{"compound": "the gas-phase reaction V(NtBu)(OiPr)3 → V(NtBu)H(OiPr)2 + Me2CO", "method": "ωB97M-V//PBE0-D3(BJ)", "remark": "not checked against measurements", "activation enthalpy at 298 K (one step) [kJ/mol]": 176.8, "Gibbs energy of activation at 298 K and 1 bar (one step) [kJ/mol]": 175, "Gibbs energy of activation at 500 K and 1 bar (one step) [kJ/mol]": 173, "Gibbs energy of activation at 700 K and 1 bar (one step) [kJ/mol]": 171}
{"compound": "4H-carborundum", "system": "Pt_Si center, at the h site of Si, total magnetic moment 3 μ_B for q = -1 and 2 μ_B for q = -2", "method": "HSE06 hybrid DFT", "transition level above valence band (-1/-2) [eV]": 2.66, "transition level below conduction band (-1/-2) [eV]": 0.48}
{"compound": "transfer of one hydrogen atom from adsorbed CH3CC to the Mo/N-terminated β-Mo2N(001) surface to leave adsorbed CH2CC", "method": "harmonic transition-state theory on rev-vdW-DF2", "remark": "this method missed its lab check on barriers; the program warned about an electronic state", "log10 of the backward rate constant in s⁻¹ (300 °C, per site at unit coverages)": 5.5}
{"compound": "am-InGaZnO4", "system": "O atom (bonded to 1 In and 2 Ga; 3.26 Å from the defect) at interstitial H (charge +1; as a hydroxyl; nearest metals Ga at 2.5 Å, In at 2.6 Å, In at 2.8 Å, Zn at 2.8 Å and Ga at 2.8 Å)", "method": "r2SCAN meta-GGA", "remark": "such values missed their lab check; a learned potential made the glass", "quadrupole coupling C_Q of ¹⁷O [MHz]": -3.54, "field-gradient asymmetry η": 0.83}
{"compound": "gas-phase reaction CoCp(CO)2 + SiCl(OSiH3)3 → CoCl(CO)2 + Si(OSiH3)3(cyclo[CHCHCHCHCH])", "system": "second reactant: a molecular model of a chloride; surface modeled: silica", "method": "ωB97X-D3(BJ)", "activation entropy at 298 K and 1 bar (from separated reactants, singlet path) [J/(mol K)]": -255.9, "zero-point contribution to the activation enthalpy (from separated reactants, singlet path) [kJ/mol]": 3.9}
{"compound": "Si2N2O", "space_group": "Cmc21", "system": "vacancy of N next to a vacancy of Si, charge +1, spin 1, about C1 symmetry, nucleus: Si with 2 O at 1.63 to 1.64 Å and 2 N at 1.72 to 1.93 Å, part of the defect, 3.31 Å from the atom with the most spin", "method": "HSE06 hybrid DFT", "remark": "the isotropic part lacks core polarization", "isotropic ²⁹Si hyperfine coupling a [MHz]": -8.19, "axial ²⁹Si hyperfine coupling b (A∥ = a + 2b) [MHz]": -1.59}
{"compound": "TaNi3", "space_group": "P2_1/m", "system": "r²SCAN geometry, a < b < c setting", "method": "HSE06 hybrid DFT", "product ρλ of resistivity and mean free path (constant mean free path, from the conductivity's mean over directions) [×10⁻¹⁶ Ω m²]": 23.1}
{"compound": "monoclinic HfO2", "space_group": "P21/c", "system": "Ni on Hf's site, net spin 2 μB at charge +2 and 1 μB at charge +1", "method": "DD-r2SCAN", "remark": "the same atoms are lower as another defect; from an extrapolated curve; such values missed their lab check", "relaxation energy (charge +2, from the geometry of charge +1) [eV]": 1.14, "Huang Rhys factor (charge +2, from the geometry of charge +1)": 35}
{"compound": "copper", "space_group": "Fm-3m", "system": "exchange of a solute Ag atom with a neighboring Cu vacancy, d = 2.53 Å, Δ(x, y, z) = (0, 0.5, 0.5) in fractional coordinates", "method": "RPBE + a wind-force scattering model", "remark": "the same calculation in r2SCAN missed its lab check", "electron-wind coefficient K, the wind's effective charge times the resistivity (negative if pushed along the electron flow) (current along the jump) [μΩ cm]": -42}
{"compound": "SiCl2I + Cl⁻ channel of DEA to gaseous SiCl3I", "method": "PBE0-D3(BJ)//ωB97X-D3(BJ)", "remark": "not checked against measurements", "thermochemical threshold energy at 0 K [eV]": 0.90}
{"compound": "gas-phase dissociative ionization e⁻ + MeCH=NH → HCNH + CH3⁺ + 2 e⁻", "system": "parent molecule: ethanimine", "method": "B2GP-PLYP-D3(BJ)//ωB97X-D3(BJ)", "remark": "this method's mean absolute error is over its lab check's limit", "thermochemical threshold energy at 0 K [eV]": 13.49}
{"compound": "interstitial H near the interface of pseudomorphic Si0.5Ge0.5 on Si(001)", "system": "1.4 Å from interface 1 into the Si, q = +1: bonded to 2 Si, q = -1: bonded to 1 Si", "method": "HISS", "remark": "one site in one model; a metastable level in HSE06; the same calculation in HSE06 missed its lab check", "transition level above valence band of Si0.5Ge0.5 (+1/0) [eV]": 0.68, "transition level above valence band of Si0.5Ge0.5 (0/-1) [eV]": 0.21}